Simulation summary

InGaZnO4 in a low-density amorphous state at 5.53 g/cm³, O atom (bonded to 2 In and 2 Ga at 1.87 to 2.34 Å), non-defective cell, melt-quench realization 2 by LAK on r2SCAN geometries (remark: such values missed their lab check; a learned potential made the glass) => oxygen-17 quadrupolar coupling C_Q 2.69 MHz
amorphous In-Ga-Zn oxide (In:Ga:Zn = 3:2:1), O atom (neighbours Ga at 1.83 Å (which has 4 O), In at 2.18 Å (5 O), In at 2.21 Å (5 O); 2.43 Å from the defect) at interstitial H (charge -1; as H on metal; nearest metals Ga at 1.6 Å, In at 2.5 Å, In at 2.7 Å, Ga at 3.2 Å and Ga at 3.3 Å) by LAK on r2SCAN geometries (remark: such values missed their lab check; a learned potential made the glass; usually not the lowest form at this charge; includes a lasting rearrangement of the glass) => oxygen-17 quadrupolar coupling C_Q 6.52 MHz, η (EFG) 0.30
bare TiN(100) slab, reaction [C5H4N]* + Ru(PhEt)(Et-chd) → [C5H4N]Ru(PhEt)* + Et-chd (Ru(PhEt)(Et-chd) = (1-ethyl-1,4-cyclohexadiene)(ethylbenzene)ruthenium) at a full inhibitor layer of pyridine (bound by pyridine → C5H4N* + ½ H2; 4.5 per nm²), less one molecule per cell,, surface cell area 1.78 nm² by rev-vdW-DF2//r2SCAN+rVV10 (remark: not checked against measurements; from a constrained structure, not a true saddle) => TS energy relative to separated reactants 4.81 eV
tetragonal (P42/nmc) HfO2, clamped to the polar phase's (101) plane at +2% biaxial strain, in its own lowest orientation by HSE06 on r2SCAN+rVV10 geometries (remark: not checked against measurements; the tetragonal cell is distorted, and is tetragonal only on average) => theoretical E_g 6.36 eV
Al2O3 on As-terminated GaAs(001), model's only As atom bonded to two Ga, one Al and one H in the GaAs in a stack by PBEsol on HSE06 geometries (remark: atoms' shifts narrowly missed their lab check; one small model of the interface) => initial-state As 3d binding-energy shift (relative to the mean line inside the GaAs) -0.36 eV
amorphous In-Ga oxide (In:Ga = 2:1), O atom (bonded to 2 In and 2 Ga; 3.14 Å from the defect) at an O vacancy (charge 0; the missing O was bonded to 2 In and 1 Ga; nearest metals In at 1.5 Å, In at 1.8 Å, Ga at 1.9 Å, Ga at 3.5 Å and In at 3.6 Å) by HSE06 on r2SCAN geometries (remark: such values missed their lab check; a learned potential made the glass; the sign means little, as η is near 1) => oxygen-17 quadrupolar coupling C_Q 3.09 MHz
clean Ru(0001), C atom (bonded to 3 H and C) of intact adsorbed Si(nPr)Cl3, adsorbed at an areal density of 0.99/nm² by r2SCAN ΔSCF on r2SCAN+rVV10 geometries (remark: not checked against measurements; at best metastable, as a reacted form is lower) => core-level C 1s binding-energy shift (relative to C bonded to 3 H and C in gaseous Si(nPr)Cl3, after adding the adsorbate-free surface's work function) -1.19 eV, initial-state part of the C 1s shift (relative to C bonded to 3 H and C in gaseous Si(nPr)Cl3, after adding the adsorbate-free surface's work function) 0.79 eV, final-state (screening) part of the C 1s shift (relative to C bonded to 3 H and C in gaseous Si(nPr)Cl3, after adding the adsorbate-free surface's work function) -1.98 eV
(101) face of alpha-cristobalite SiO2 carrying 4.9 hydroxyls per square nanometre as single silanols, Si atom (in C4H12NO3Si; bonded to N and 2 C, and to O of the surface) of the adsorbed product of the step O-SiMe2(NMe2)* + O3 → O-SiMe2(NMeCH2-OOOH)* (earlier: SiMe2(NMe2)2 binds at O-H and loses NMe2 as HNMe2), adsorbed at an areal density of 0.61/nm² by r2SCAN on r2SCAN+rVV10 geometries (remark: the product may have lower forms) => initial-state Bader charge of Si (no core hole) 2.97 e, final-state Bader charge of Si, including the core-hole charge 2.47 e, adsorbate Bader electron gain in the core-hole state (overstates charge transfer) 0.21
the reaction NiCl2* → NiCl* + Cl* on Si-terminated NiSi2(111) by RPBE//rev-vdW-DF2 (remark: this method puts whole depositions too far uphill) => reaction energy relative to isolated adsorbed species, without coadsorbate interactions -0.98 eV
fluorinated wurtzite ZnO(10-10), with 11.9 F per nm², reaction Zn* + F* + CH3OH(g) → Zn(OCH3)* + HF(g) at a top Zn atom (originally bonded to 4 F and 1 O), 1.34 nm² cell by r2SCAN+rVV10 (remark: not checked against measurements; the surface is metastable, as it has a lower form) => ΔE of ligand uptake -0.04 eV
the gas-phase ion-pair formation e⁻ + Rh(EtCp)(C2H4) → Rh(C2H4)⁺ + EtCp⁻ + e⁻ by ωB97M-V//ωB97X-D3(BJ) (remark: not checked against measurements) => thermodynamic threshold energy at 0 K 8.52 eV
silicon (Si), substitutional Zn atom paired with a substitutional Pt atom, total magnetic moment 0 μB for q = 0 and 1 μB for q = -1 by r2SCAN + one-dimensional multiphonon theory with HSE06 coupling (remark: such values missed their lab check badly, and real capture can be far faster) => direct non-radiative multiphonon capture cross-section for electrons at 300 K, defect initially in charge state 0 1.1e-15 cm²
tetragonal HfO2 (P42/nmc) whose cation sites are 12.5% La and 6.25% Ce and whose O sites are 3.12% vacant for charge compensation, no applied stress, one SQS realization with cell contents Hf26La4Ce2O62 by r2SCAN+rVV10 (remark: the tetragonal cell is distorted, and is tetragonal only on average) => mass density ρ 9.648 g/cm³
gas-phase reaction SiF3N(CH3)2 → SiF3NCH3 + CH3 by RPBE//PBE0-D3(BJ) => reaction enthalpy at 298 K 319.7 kJ mol⁻¹
gas-phase dissociative electron attachment e⁻ + SiH2(nPr) → SiH(nPr) + H⁻ by B2GP-PLYP-D3(BJ)//ωB97X-D3(BJ) (remark: not checked against measurements) => thermodynamic threshold energy at 0 K 2.35 eV
dissociative electron attachment to gas-phase IrH2Cl2 yielding IrHCl2⁻ + H by CCSD(T)//ωB97X-D3(BJ) (remark: not checked against measurements) => thermodynamic threshold energy at 0 K -0.24 eV